DFT results

Formula & Space group & Functional & Result \\
\hline
tetragonal Li$_{6}$WN$_{4}$ (lithium nitridotungstate) & P4$_{2}$/nmc, no. 137 & r2SCAN & Fröhlich coupling constant α for electrons 2.00; conduction-band polaron binding energy 170 meV; polaron mass for electrons 2.6 m₀; Fröhlich α (holes) 2.07; binding energy of the hole polaron 175 meV; polaron-renormalized hole effective mass 2.8 m₀ \\
Ba2SrIn2As4 & C2/m & r2SCAN+rVV10 and r2SCAN & Fröhlich coupling constant α for electrons 0.710; conduction-band polaron binding energy 14 meV; polaron mass for electrons 0.30 m₀; Fröhlich α (holes) 1.01; binding energy of the hole polaron 20 meV; polaron-renormalized hole effective mass 0.72 m₀ \\
CaCO3 & P-1 & r2SCAN & Fröhlich coupling constant α for electrons 5.04; conduction-band polaron binding energy 316 meV; polaron mass for electrons 6.8 m₀; Fröhlich α (holes) 8.12; ⟨ħω_LO⟩ 58 meV \\
β-lead(II) oxide & - & r2SCAN+rVV10 and r2SCAN & Fröhlich coupling constant α for electrons 1.49; conduction-band polaron binding energy 60 meV; polaron mass for electrons 0.45 m₀; ⟨ħω_LO⟩ 40 meV \\